Calculated properties

Compound & Symmetry & System & Method & Remark & Result \\
\hline
reaction Al(N(CH3)2)(EtCp)* → Al(EtCp)* + N(CH3)2* on Al-terminated Ni2Al3(10-11) & - & - & RPBE//rev-vdW-DF2 & - & reaction barrier measured from the adsorbed reactant 0.61 eV \\
bare Ag(111) & - & ordered monolayer of the amine C4H11N (R-NH2 → RNH2*, R = butyl), 5.56 molecules per nm², 2 per cell & r2SCAN+rVV10 on rev-vdW-DF2 geometries & not checked against measurements & work function of the bare surface 4.53 eV \\
reaction Ru(CH2CHCH2)2* + O* → Ru(CH2CHCH2)* + CH2CHCH2O* on the Ru(0001) surface & - & - & RPBE//rev-vdW-DF2 & the saddle is only one stage's, and another may be higher; a lower path, on which other bonds change too, may exist; the barrier may be far too high, as the path may not begin at the reactant's lowest pose; DFT didn't follow the whole path & transition-state energy relative to the separately adsorbed reactants 1.91 eV \\
bare Ni(111) & - & ordered monolayer of the thiol C6H6S (R-SH → RS* + ½ H2, R = phenyl), 4.81 molecules per nm², 2 per cell & rev-vdW-DF2 & not checked against measurements; uncertain by about 0.2 μB & FM slab spin moment difference, coated minus uncoated -0.4 μB per molecule \\
otherwise H-terminated Si(110) & - & reaction SnCl3* + H* → SnCl2* + HCl(g) (elimination from an adsorbed fragment; the group's Cl leaves with the other site's H, and its Sn atom bonds to that site) at two bonded surface atoms (Ge-SnCl3 and Ge-H), calculated in a cell of 1.25 square nanometers & HSE06-D3(BJ)//r2SCAN+rVV10 & its k-points omit Γ, so the gap may be too wide & theoretical HOMO–LUMO gap of the thin slab before reaction (including surface states) 2.44 eV; top of the slab's occupied states referenced to vacuum before the step -6.52 eV; position of the initial slab's lowest empty electronic state relative to E_vac -4.07 eV; theoretical gap between the highest occupied and lowest unoccupied levels of the reacted thin slab (surface states included, any gaseous product removed) 1.92 eV; post-reaction HOMO level of the slab relative to E_vac (any gaseous by-product removed) -6.20 eV; slab LUMO energy relative to vacuum after the reaction step (any gaseous product removed) -4.28 eV \\
thermal ALD of Mo2N on Mo/N-terminated β-Mo2N(001) from MoI4, then (CH3)2NNH2 & - & doses: 10 Pa for 2 s then 100 Pa for 10 s, with 5 s purges & a mean-field microkinetic model on r2SCAN+rVV10//rev-vdW-DF2 (worse than guessing on published processes) & this model missed its lab check; the model lacks some of a nitride's states, so a lack of growth may be false; growth from the precursor alone may be false; saturation is unsure, as dense layers rebuild the surface; no growth of Mo2N, with solid MoI2 favoured; that may be false, as this functional puts deposition too far uphill & net Mo loading per cycle at T = 100 °C 0.00 atoms/nm²; net N loading per cycle at T = 100 °C 0.00 atoms/nm² \\
a single Nb adatom at a B step (with a triangular microfacet) of Al(111) & - & - & r2SCAN+rVV10 & the adatom is metastable, as it's lower once it enters or rearranges the surface; the adatom is partly embedded, or the surface buckles under it & first-neighbour Al distance at the step foot 2.59 Å; magnitude of the Hirshfeld-partitioned spin moment at the step foot 0.00 Bohr magnetons \\
low-cristobalite SiO2(101) (single-silanol coverage: 4.9 nm⁻²) & - & band of the antisymmetric Si-O stretch of O bonded to two Si (one mode per cell) at the reacting site before the step O-SiMe3* + ZnEt2 → O-ZnEt* + SiMe3Et (earlier: SiMe3(NMe2) binds at O-H and loses NMe2 as HNMe2), cell covering 1.6 square nanometres & rev-vdW-DF2 & such values missed their lab check in r2SCAN+rVV10 & ν̃_harm 1042 1/cm \\
titanium mononitride & No. 225 & open ledge along [11-2] on the (111) surface terminated by the Ti layer, (7 11 9) vicinal surface, unreconstructed, single-layer step, terrace 13.4 Å, lowest-energy edge termination in PBEsol at midway chemical potentials, lowest-coordinated atom Ti with 3 neighbours, nonstoichiometric with +1 N per period w.r.t. bulk and terraces & RPBE on rescaled PBEsol geometries & the same calculation in r2SCAN+rVV10 missed its lab check; the unreconstructed terrace may be unstable against steps & step formation energy per period at chemical potentials midway between the elemental limits -1012 meV; ledge energy per unit length at the centre of the chemical potential window set by the pure elements -193.0 meV/Å; formation energy per step period at the chemical potential of elemental titanium 522 meV; formation energy per step period at the chemical potential of elemental nitrogen -2546 meV \\
OH-terminated amorphous InGaZnO4 (6.9 OH nm⁻²) & - & surface O atom (bonded to Ga, and to Zr of the adsorbate; 0.3 Å below the adsorbate-free surface's top heavy atom) beside the adsorbed product of the step O-H* + O-Zr(C5H5)(NMe2)2* → (O)2Zr(C5H5)(NMe2)* + HNMe2 (earlier: ZrCp(NMe2)3 binds at O-H and loses NMe2 as HNMe2), surface coverage 0.86 nm⁻² & PBEsol ΔSCF on r2SCAN+rVV10 geometries & its lab check passed, but had no case like this; one small patch, and a learned potential made the glass; the surface is metastable, as it has a lower form; the product may have lower forms & binding energy Eb of the oxygen 1s level with respect to the vacuum level of the surface without adsorbates (calibrated to one measured line) 534.59 eV; O 1s core-level shift with respect to the substrate line -0.06 eV \\
Se-substituted zinc blende Zn0.67Mg0.33O (4.17% of anion sites) & - & unstressed, disorder represented by a single Zn32Mg16O46Se2 quasirandom cell & LDA & not checked against measurements & ΔE relative to wurtzite 19.7 meV per formula unit \\
reaction Cu(hfac)* → Cu* + hfac* on Al/Cu-terminated θ-CuAl2(101) & - & hfac: hexafluoroacetylacetonate & harmonic transition-state theory on r2SCAN+rVV10//rev-vdW-DF2 & the same calculation in rev-vdW-DF2 missed its lab check on barriers; the surface itself rearranges; the saddle has no imaginary mode on a rigid slab; the barrier may be far too high, as the path may not begin at the reactant's lowest pose & base-10 logarithm of the per-site reverse rate constant in s⁻¹ at 300 °C and unit coverages 6.0 \\
4H-carborundum & - & P at the C position next to vanadium at the Si position, lowest formation energy configuration for each q & DD-r2SCAN & not checked against measurements & defect relaxation volume in charge state +2 at EF = E_VBM 11.6 Å^3; relaxation volume in charge state +2 with the Fermi level at the conduction band minimum 12.6 Å^3; sensitivity of the defect formation energy to biaxial tensile strain in the (001) plane, charge state +2, electron chemical potential at the VBM -517 meV/%; first derivative of the defect formation energy with respect to tensile strain, [100] uniaxial stress, q = +2, Fermi level pinned at the top of the valence band -206 meV/% \\
short-circuited TiN(111)/Hf0.5Zr0.5O2(001)/TiN(111) capacitor with a polar Pca2_1 film and Ti-terminated electrodes & - & 8 cation planes thick, ordered alloy, rock-salt TiN strained to fit the film, abrupt single-domain model, polarization counted from cubic fluorite, with Y in place of all the outermost cations and 1/2 O removed for each outermost cation at its top interface, polarized away from the top interface & PBEsol on r2SCAN+rVV10 geometries & not checked against measurements; the film became distorted at an interface; the reference film became distorted at an interface & electron barrier shift ΔΦe at the upper interface (nonstoichiometric minus stoichiometric) 0.83 eV \\
Ti(CH3)Cp2 adsorbed on Si/Ti-terminated C54-TiSi2(131) (axes a < b < c) & - & - & rev-vdW-DF2 & an adsorbate's ring lies on the surface, and has nearly left its metal & d_min(Ti–Si), adsorbate Ti to surface Si 2.64 Å; shortest bond between an Ti atom of the adsorbate and an Ti atom of the surface 3.03 Å; d_min(C–Ti), adsorbate C to surface Ti 2.23 Å; d_min(H–Ti), adsorbate H to surface Ti 2.04 Å; longest Ti-C bond length in the adsorbate 2.55 Å; d_max(C-C) within the adsorbate 1.44 Å \\
amorphous In-Ga-O with In:Ga = 1:2 & - & O atom (bonded to 2 In and 1 Ga; 3.13 Å from the defect) at interstitial H (charge -1; as H on metal; nearest metals In at 1.9 Å, In at 2.0 Å, Ga at 3.2 Å, Ga at 3.2 Å and In at 3.5 Å) & LAK on r2SCAN geometries & such values missed their lab check; a learned potential made the glass; usually not the lowest form at this charge; includes a lasting rearrangement of the glass & ¹⁷O C_Q 5.24 MHz \\
MgF2(110) & - & reaction Mg(C2H5)* + F* + C2H6(g) → Mg(C2H5)2* + HF(g) at a top Mg atom (originally bonded to 5 F), 1.58 nm² cell & r2SCAN+rVV10 & not checked against measurements & reaction energy of the ligand uptake step 3.85 eV \\
silicon diffusion along the Σ5 (210)[001] symmetric tilt grain boundary in fcc rhodium & - & - & r2SCAN & this method missed its lab check & energy of substitutional Si relative to the lowest-energy Si configuration there 0.00 eV; substitutional silicon–rhodium vacancy pair energy relative to the most stable silicon state there 1.13 eV; interstitial or interstitialcy Si defect energy, with the most stable Si state there as zero 0.05 eV \\
zincite (zinc(II) oxide) & - & Sn–H defect pair (Sn_Zn–H_i), lowest formation energy configuration for each q & r2SCAN & not checked against measurements & defect relaxation volume in charge state +1 at EF = E_VBM 15.0 Å^3; relaxation volume in charge state +1 with the Fermi level at the conduction band minimum 16.6 Å^3; sensitivity of the defect formation energy to biaxial tensile strain in the (001) plane, charge state +1, electron chemical potential at the VBM -176 meV/%; dE_f/dε for uniaxial stress ∥ [100] (ε > 0 in tension, q = +1, EF = E_VBM, min. over orientations) -61 meV/%; strain coefficient of the formation energy (tension positive) for uniaxial loading along [100] with free lateral relaxation, most positive over orientations, charge +1, Fermi level at EV -17 meV/% \\
(001)-oriented polar orthorhombic ZrO2 (space group Pca2_1) between short-circuited (110)-oriented molybdenum electrodes & - & 8 cation planes thick, bcc Mo strained to fit the film, abrupt single-domain model, polarization counted from cubic fluorite, with 1/2 N added for each outermost cation at its top interface, at the top electrode & PBEsol on r2SCAN+rVV10 geometries & the same calculation in r2SCAN+rVV10 missed its lab check; includes any change in the interface's bonding & ferroelectric modulation of the electron barrier height (polarisation away from minus towards the electrode) 0.58 eV \\
O-vacancy defect near the interface of an amorphous La2O3 film on amorphous SiO2 & - & site in the amorphous La2O3 film, 5.8 Å off interface 2, CN = 3 (La) & HSE06 & one site in one model; a lower structure may be missing; this method missed its lab check & effective correlation energy U (negative for negative-U behavior), charge state +1 0.34 eV \\
bare (110)-oriented molybdenum surface & - & Cl atom (bonded to W, and to 2 Mo of the surface) of intact adsorbed WOCl4, surface coverage 0.89 nm⁻² & r2SCAN on r2SCAN+rVV10 geometries & partly dissociated, with a bond stretched by over 18%; at best metastable, as a reacted form is lower & Bader effective charge of chlorine in the ground state -0.59 e; Bader charge of Cl with the core hole (hole charge included) -0.07 e; Bader electrons gained by the adsorbate upon core-hole creation (overestimates the charge transfer) 0.64 \\
stannic oxide & No. 136 & rutile-type, [001] uniaxial tension, all other stress components relaxed & PBEsol & - & true stress σ at a tensile strain of 15% 27.8 GPa; true stress σ at a tensile strain of 17.5% 29.9 GPa; true stress σ at a tensile strain of 20% 31.4 GPa \\
gallium vacancy in the vicinity of the interface between a pseudomorphic Al0.25Ga0.75N layer and GaN(0001) & - & 1.6 Å into the GaN from interface 2, the N face, (000-1), of GaN against Al0.25Ga0.75N, at a site bonded to 4 N, Fermi level at the VBM of GaN, against α-Ga & HSE06 & one site in one model; the defect moves or rebonds away from this site; a hybrid's energy for a metal is a doubtful reference; not checked against measurements & E^f (q = +4) 5.24 eV; E^f (q = +3) 5.28 eV; E^f (q = +2) 6.29 eV \\
non-crystalline In–Ga–Zn oxide with [In]:[Ga]:[Zn] = 2:1:3 & - & Zn atom (neighbours O at 1.98, 2.16, 2.17, 2.25 and 2.37 Å; H at 1.74 Å; nearest metal Zn at 2.48 Å; 1.74 Å from the defect) at an O vacancy holding one H (charge +1; as H on metal; the missing O was bonded to 1 In, 1 Ga and 2 Zn; nearest metals Zn at 1.8 Å, Zn at 1.9 Å, In at 2.2 Å, Ga at 2.3 Å and Zn at 3.4 Å) & LAK on r2SCAN geometries & such values missed their lab check; a learned potential made the glass; the sign means little, as η is near 1 & ⁶⁷Zn quadrupolar coupling constant C_Q 9.4 MHz; asymmetry parameter η of the electric field gradient tensor 0.99 \\
Nd-doped polar orthorhombic HfO2 (Pca2₁) with Nd on 6.25% of cation sites and charge-compensating vacancies on 1.56% of O sites & - & uniform cation-plane-crossing switching path through Pbcm (oxygen crosses), (111) film, ε_biax = -2%, one quasirandom Hf30Nd2O63 cell & r2SCAN & the same calculation in r2SCAN+rVV10 missed its lab check; real films switch at far lower fields & forward intrinsic coercive field (maximum-slope estimate from the switching path) 16.0 MV/cm; backward intrinsic coercive field (maximum-slope estimate from the switching path) 17.4 MV/cm \\
bare β-Si3N4(0001) & - & band of the symmetric C-H stretch of CH3 bonded to N (one mode per cell) at the reacting site after the step SiMe3(NMe2) → SiMe3* + NMe2*, 1.5 nm² cell & r2SCAN+rVV10 & the product may have lower forms & mean bond length ⟨r⟩ of the stretching bonds 1.098 Å; interatomic force constant along the bond axis, from the Cartesian Hessian 28.4 eV/Å² \\
Ge(100)-(2×1), with one OH and one H on each dimer, and every OH on the same side of the row & - & Ga atom (in C2H6Ga; bonded to 2 C, and to 2 O of the surface) of the adsorbed product of the step O-H* + GaMe3 → O-GaMe2* + CH4, coverage 0.78 per nm² & r2SCAN ΔSCF on r2SCAN+rVV10 geometries & not checked against measurements; the product may have lower forms & shift in gallium 2p3/2 core-electron binding energy (ΔCEBE) from Ga bonded to 3 C in the free Ga(CH₃)₃ molecule -1.60 eV; initial-state component of the Ga 2p3/2 core-level shift (CLS) with respect to Ga bonded to 3 C in the free GaMe3 molecule -0.23 eV; final-state term of the Ga 2p3/2 CLS (total minus initial-state part) relative to Ga bonded to 3 C in gaseous GaMe3 -1.37 eV \\
wurtzite aluminium nitride & No. 186 & Ir at the Al position (Ir_Al), N↑ − N↓ equivalent to 0 μB at q = +2 and 1 μB at q = +1 & r2SCAN & - & configuration coordinate displacement ΔQ for the +2/+1 transition 1.38 amu^½ Å; maximum ionic displacement between the +2 and +1 charge states 0.13 Å \\
tetragonal PbZr0.5Ti0.5O3(001) thin film (space group P4mm) with chromium (001) top and bottom electrodes shorted together & - & 17 cation planes thick, ending in PbO, ordered alloy, bcc Cr strained to fit the film, abrupt single-domain model & PBEsol with a finer k-mesh on r2SCAN+rVV10 geometries & the same calculation in HSE06 missed its lab check; sensitive to spin; a band edge is near the Fermi level in r2SCAN+rVV10, so carriers may spill into the film; electrons in the film probably pin an interface's barrier & conduction-band offset from the electrode Fermi level (P away from the interface) 0.18 eV; n-type SBH (polarization into the interface) 0.25 eV; p-type SBH (polarization away from the interface) 2.22 eV; φBp at the interface where P points from the film into the electrode 2.14 eV \\
Al(C2H5)3 adsorbed on the N(CH3)2-precovered (3.4 nm⁻²), Al/Sc-terminated Al3Sc(111) surface & - & 1.16 nm² of surface per periodic cell & RPBE//rev-vdW-DF2 & the same calculation in rev-vdW-DF2 missed its lab check on clean surfaces; it binds differently on the clean surface & weakening of adsorption relative to the clean surface (positive if weaker) 0.39 eV \\
non-crystalline In–Ga–Zn oxide with [In]:[Ga]:[Zn] = 2:3:1 & - & O atom (neighbours Ga at 1.83 Å (which has 4 O), Ga at 1.99 Å (5 O), In at 2.18 Å (6 O)), defect-free, melt-quenched sample 7, broadened by 1 eV, energy scale aligned to the experimental peak of ZnO & r2SCAN with half a core hole & such values missed their lab check; a learned potential made the glass & E_onset (O K-edge, σ = 0.25 Mb) 531.99 eV; centroid energy of the O K-edge absorption spectrum between 528 and 548 eV 539.04 eV; position of the 1st of 3 absorption peaks at the O K edge 534.6 eV; energy position of oxygen K-edge XANES peak 2 of 3 540.1 eV; E_peak (O K-edge absorption, peak 3 of 3) 546.0 eV \\